Computed values

r²SCAN predicts that a (010)-oriented surface of TaV2N [C2/m, #12] (8.7 Å slab) has an average nearest-neighbor distance of 2.009 Å, an extent of the slab's atomic coordinates along the surface normal of 6.751 Å and a minimum distance between any two atoms of 1.944 Å.
GGA-PBEsol gives the (010) surface of WMo2Ge6 [Fmmm] (8.2 Å film) a surface energy σ of 1.74 J/m2.
GGA-PBEsol gives BeCd4Te5 [Imm2, #44] a lowest zone-centre optic mode frequency (negative when imaginary) of 29.89 cm⁻¹.
r²SCAN+SOC predicts that Cd substituting for Ga in Nb6CrGa2 [P31m] (1 in 6) has a density of states within about 0.4 eV of the Fermi energy of 0.844 states/eV per atom.
PET-MAD-S 1.6 (machine-learned potential) predicts that a (110)-oriented surface of RhPtCu4 [P4/mmm, #123] (3.8 Å slab) has a surface energy σ of 1.96 J/m2.
r²SCAN predicts that Ag2TeI4 [I4/m, #87] has a formation enthalpy of -0.34 eV atom⁻¹.
GGA-PBEsol gives MnFe2PtCo2 [P2/m] a density of states within about 0.4 eV of the Fermi energy of 0.898 states/eV per atom, a near-EF spin polarization of -56.13 % and a largest local spin magnetic moment μ_spin of 3.281 μ_B.
r²SCAN gives a rhodium-on-iridium substitution (next to 1 Au and 6 La) in La6Ir2CoAu [R3, #146] (on 1 of 6 sublattice sites) a lattice constant a of 7.227 Å, a unit cell dimension c of 20.05 Å, a mean dopant–neighbour distance over the 7 closest atoms of 2.962 Å and a ΔV_atom/V_atom of -0.469 %.